Simulation summary

AuAg<sub>3</sub> in Cmmm | LDA | density of states within about 0.2 eV of the Fermi level 0.271 states/eV per atom
CaPb<sub>3</sub> in Pm-3m | r²SCAN (remark: doubtful) | density of states within about 0.2 eV of the Fermi level 0.362 states/eV per atom | mean Fermi velocity 5.575 10⁵ m/s
SbGa<sub>3</sub>AlP<sub>5</sub> in R3m | GGA-PBEsol | density of states within about 0.2 eV of the Fermi level 0.338 states/eV per atom
Mg<sub>2</sub>Cu<sub>3</sub>O<sub>5</sub> in Imm2 | LDA | density of states within about 0.2 eV of the Fermi level 0.716 states/eV per atom
Ca<sub>6</sub>AuAl in C2/m | GGA-PBEsol | density of states within about 0.2 eV of the Fermi level 1.015 states/eV per atom
Fe<sub>3</sub>Co<sub>2</sub>Ni in P-3m1 | rSCAN | density of states within about 0.2 eV of the Fermi level 1.143 states/eV per atom | spin polarisation near the Fermi level -75.53 % | largest spin moment on one atom 3.046 μB
FeCo<sub>2</sub>NiB<sub>4</sub> in Amm2, +2.4% [001] uniaxial strain, lateral dimensions fixed | GGA-PBEsol | density of states within about 0.2 eV of the Fermi level 0.400 states/eV per atom | spin polarisation near the Fermi level 5.74 % | largest spin moment on one atom 0.491 μB | energy relative to the unstrained cell 7.308 meV/atom | uniaxial stress, positive in tension 12.31 GPa
SrAg<sub>2</sub>Hg in Cmcm, +1.2% uniaxial strain parallel to [001] | r2SCAN+SOC | density of states within about 0.2 eV of the Fermi level 0.406 states/eV per atom